Calculated properties

| Crystal | Symmetry | Functional | Result |
|---|---|---|---|
| Mn₃GaC | #221 | r²SCAN | electrons per atom (filled shells, Mn 3d) 5.6; band centre from the Fermi level (filled shells, Mn 3d) -3.06 eV; electrons per atom (filled shells, Ga 4s) 1.4; band centre from the Fermi level (filled shells, Ga 4s) -7.39 eV; electrons per atom (filled shells, Ga 4p) 2.7; band centre from the Fermi level (filled shells, Ga 4p) -3.37 eV |
| Fe₅Pd₆Cu | #71 | r²SCAN | electrons per atom (filled shells, Fe 3d) 6.5; band centre from the Fermi level (filled shells, Fe 3d) -3.43 eV; electrons per atom (filled shells, Pd 4d) 9.3; band centre from the Fermi level (filled shells, Pd 4d) -3.50 eV; electrons per atom (filled shells, Cu 3d) 9.8; band centre from the Fermi level (filled shells, Cu 3d) -2.59 eV |
| xenotime-type DyAsO₄ | - | r²SCAN | electrons per atom (filled shells, Dy 5d) 1.1; band centre from the valence band top (filled shells, Dy 5d) -2.73 eV; electrons per atom (filled shells, As 4s) 0.5; band centre from the valence band top (filled shells, As 4s) -7.86 eV; electrons per atom (filled shells, As 4p) 1.2; band centre from the valence band top (filled shells, As 4p) -4.37 eV |
| La₅V₂O₁₂ | #5 | r2SCAN+U | electrons per atom (filled shells, O 2p) 4.8; band centre from the valence band top (filled shells, O 2p) -2.93 eV |
| Tl₃AgMn₂Cl₉ | #164 | r2SCAN+U+rVV10 | electrons per atom (filled shells, Tl 6s) 2.0; band centre from the Fermi level (filled shells, Tl 6s) -3.94 eV; electrons per atom (filled shells, Tl 6p) 0.7; electrons per atom (filled shells, Ag 4d) 9.7; band centre from the Fermi level (filled shells, Ag 4d) -3.04 eV; electrons per atom (filled shells, Mn 3d) 5.1 |
| Rb₂AuTaS₄ | #70 | r2SCAN+rVV10 | electrons per atom (filled shells, Rb 4p) 6.0; band centre from the valence band top (filled shells, Rb 4p) -11.04 eV; electrons per atom (filled shells, Au 5d) 9.5; band centre from the valence band top (filled shells, Au 5d) -3.89 eV; electrons per atom (filled shells, Ta 5d) 3.8; electrons per atom (filled shells, S 3p) 4.7 |
| La2ScZrO | P4/mmm | r²SCAN | electrons per atom (filled shells, Zr 4d) 2.9; band centre from the Fermi level (filled shells, Zr 4d) -1.03 eV; electrons per atom (filled shells, O 2p) 4.8; band centre from the Fermi level (filled shells, O 2p) -5.50 eV |
| Ho₄GaSbS₉ | #41 | r²SCAN | electrons per atom (filled shells, Sb 5p) 2.4; electrons per atom (filled shells, S 3p) 4.7; band centre from the valence band top (filled shells, S 3p) -2.08 eV |
| Ba2RhSn6 | P-3m1 | r²SCAN | electrons per atom (filled shells, Ba 5p) 5.9; band centre from the Fermi level (filled shells, Ba 5p) -14.03 eV; electrons per atom (filled shells, Rh 4d) 8.5; band centre from the Fermi level (filled shells, Rh 4d) -2.37 eV; electrons per atom (filled shells, Sn 5s) 1.6; band centre from the Fermi level (filled shells, Sn 5s) -7.10 eV |
| Ba8CuN2 | C2/m | r2SCAN+rVV10 | electrons per atom (filled shells, Ba 5p) 6.0; band centre from the Fermi level (filled shells, Ba 5p) -14.20 eV; electrons per atom (filled shells, Cu 3d) 9.9; band centre from the Fermi level (filled shells, Cu 3d) -3.00 eV; electrons per atom (filled shells, N 2p) 4.7; band centre from the Fermi level (filled shells, N 2p) -2.08 eV |
| NbWIr₆ | #123 | r²SCAN | electrons per atom (filled shells, Nb 4d) 4.1; band centre from the Fermi level (filled shells, Nb 4d) -4.06 eV; electrons per atom (filled shells, W 5d) 4.8; band centre from the Fermi level (filled shells, W 5d) -4.31 eV; electrons per atom (filled shells, Ir 5d) 7.9; band centre from the Fermi level (filled shells, Ir 5d) -3.99 eV |
| TbBi2O4Cl | P4/mmm | r²SCAN | electrons per atom (filled shells, Tb 5d) 1.1; band centre from the valence band top (filled shells, Tb 5d) -2.87 eV; electrons per atom (filled shells, Bi 6s) 1.7; band centre from the valence band top (filled shells, Bi 6s) -8.14 eV; electrons per atom (filled shells, Bi 6p) 1.4; band centre from the valence band top (filled shells, Bi 6p) -3.34 eV |
| NaCeClF4 | C2/m | r²SCAN | electrons per atom (filled shells, F 2p) 5.5; band centre from the valence band top (filled shells, F 2p) -3.23 eV |
| RbYSnCl₆ | #149 | r2SCAN+rVV10 | electrons per atom (filled shells, Cl 3p) 5.5; band centre from the valence band top (filled shells, Cl 3p) -2.41 eV |
| Ba2PtAuIn4 | Amm2 | r²SCAN | electrons per atom (filled shells, Ba 5p) 6.0; band centre from the Fermi level (filled shells, Ba 5p) -14.00 eV; electrons per atom (filled shells, Pt 5d) 9.1; band centre from the Fermi level (filled shells, Pt 5d) -3.12 eV; electrons per atom (filled shells, Au 5d) 9.6; band centre from the Fermi level (filled shells, Au 5d) -4.96 eV |
| WMo2PtN | P4/mmm | r²SCAN | electrons per atom (filled shells, N 2p) 4.0; band centre from the Fermi level (filled shells, N 2p) -7.17 eV |
| SrTcH₉ | #194 | r²SCAN | electrons per atom (filled shells, Tc 4d) 6.2; band centre from the valence band top (filled shells, Tc 4d) -2.15 eV; electrons per atom (filled shells, H 1s) 1.2; band centre from the valence band top (filled shells, H 1s) -2.19 eV |
| Pd₃CuSb₈ | #148 | r²SCAN | electrons per atom (filled shells, Pd 4d) 9.2; band centre from the Fermi level (filled shells, Pd 4d) -3.89 eV; electrons per atom (filled shells, Cu 3d) 9.7; band centre from the Fermi level (filled shells, Cu 3d) -3.73 eV; electrons per atom (filled shells, Sb 5s) 1.7; band centre from the Fermi level (filled shells, Sb 5s) -9.29 eV |
| Ca₃CeTh₂P₆ | #12 | r2SCAN+rVV10 | electrons per atom (filled shells, P 3p) 4.1; band centre from the valence band top (filled shells, P 3p) -1.32 eV |
| C₁₆H₁₂Cl₂O₃ | #9 | r2SCAN+rVV10 | electrons per atom (filled shells, Cl 3p) 5.1; band centre from the valence band top (filled shells, Cl 3p) -3.11 eV |
| La₁₂SnSi₅ | #71 | r²SCAN | electrons per atom (filled shells, Sn 5p) 3.1; band centre from the Fermi level (filled shells, Sn 5p) -1.62 eV; electrons per atom (filled shells, Si 3p) 2.8; band centre from the Fermi level (filled shells, Si 3p) -2.16 eV |
| La₅SnGe₂ | #140 | r²SCAN | electrons per atom (filled shells, Sn 5p) 3.1; band centre from the Fermi level (filled shells, Sn 5p) -1.59 eV; electrons per atom (filled shells, Ge 4s) 1.4; band centre from the Fermi level (filled shells, Ge 4s) -7.87 eV; electrons per atom (filled shells, Ge 4p) 2.9; band centre from the Fermi level (filled shells, Ge 4p) -1.73 eV |
| Sr2InSbTe5 | Cmc21 | r2SCAN+rVV10 | electrons per atom (filled shells, In 5s) 1.1; band centre from the valence band top (filled shells, In 5s) -6.19 eV; electrons per atom (filled shells, In 5p) 1.8; electrons per atom (filled shells, Sb 5s) 1.9; band centre from the valence band top (filled shells, Sb 5s) -8.61 eV; electrons per atom (filled shells, Sb 5p) 2.7 |
| BaCuMnS₃ | #63 | r²SCAN | electrons per atom (filled shells, Ba 5p) 6.0; band centre from the Fermi level (filled shells, Ba 5p) -12.84 eV; electrons per atom (filled shells, Cu 3d) 9.6; band centre from the Fermi level (filled shells, Cu 3d) -2.32 eV; electrons per atom (filled shells, Mn 3d) 5.3; band centre from the Fermi level (filled shells, Mn 3d) -3.32 eV |
| TaNb₆Sb | #200 | r²SCAN | electrons per atom (filled shells, Ta 5d) 3.8; band centre from the Fermi level (filled shells, Ta 5d) -1.97 eV; electrons per atom (filled shells, Nb 4d) 4.3; band centre from the Fermi level (filled shells, Nb 4d) -1.92 eV; electrons per atom (filled shells, Sb 5s) 1.4; band centre from the Fermi level (filled shells, Sb 5s) -10.77 eV |
| YCu₃Pd₄O₁₂ | #204 | r2SCAN+U | electrons per atom (filled shells, O 2p) 4.9; band centre from the Fermi level (filled shells, O 2p) -4.22 eV |
| NH₄C₂HO₄ | #14 | r2SCAN+rVV10 | electrons per atom (filled shells, C 2p) 1.9; band centre from the valence band top (filled shells, C 2p) -6.34 eV; electrons per atom (filled shells, H 1s) 0.5; band centre from the valence band top (filled shells, H 1s) -7.25 eV; electrons per atom (filled shells, O 2p) 4.7; band centre from the valence band top (filled shells, O 2p) -3.42 eV |
| FrFe2Br8 | C2/m | r2SCAN+U+rVV10 | electrons per atom (filled shells, Fe 3d) 5.9; band centre from the Fermi level (filled shells, Fe 3d) -5.46 eV; electrons per atom (filled shells, Br 4p) 5.4; band centre from the Fermi level (filled shells, Br 4p) -1.47 eV |
| K₃Hg(NO₂)₄(NO₃) | #62 | r²SCAN | electrons per atom (filled shells, K 3p) 6.0; band centre from the valence band top (filled shells, K 3p) -12.11 eV; electrons per atom (filled shells, Hg 5d) 10; band centre from the valence band top (filled shells, Hg 5d) -4.87 eV; electrons per atom (filled shells, N 2p) 2.3; band centre from the valence band top (filled shells, N 2p) -6.53 eV |
| KAmHfZrO₆ | #8 | r²SCAN | electrons per atom (filled shells, Hf 5d) 1.7; band centre from the valence band top (filled shells, Hf 5d) -4.05 eV; electrons per atom (filled shells, Zr 4d) 1.8; band centre from the valence band top (filled shells, Zr 4d) -4.00 eV; electrons per atom (filled shells, O 2p) 4.9; band centre from the valence band top (filled shells, O 2p) -3.04 eV |
| La₂Pt₄Ga₃P | #115 | r²SCAN | electrons per atom (filled shells, La 5d) 2.1; band centre from the Fermi level (filled shells, La 5d) -2.99 eV; electrons per atom (filled shells, La 4f) 0.2; band centre from the Fermi level (filled shells, La 4f) -2.21 eV; electrons per atom (filled shells, Pt 5d) 8.9; band centre from the Fermi level (filled shells, Pt 5d) -3.81 eV |
| NdCuW₂O₈ | #2 | r²SCAN | electrons per atom (filled shells, Nd 5d) 1.0; band centre from the valence band top (filled shells, Nd 5d) -5.25 eV; electrons per atom (filled shells, Cu 3d) 9.6; band centre from the valence band top (filled shells, Cu 3d) -0.77 eV; electrons per atom (filled shells, W 5d) 3.1; band centre from the valence band top (filled shells, W 5d) -6.27 eV |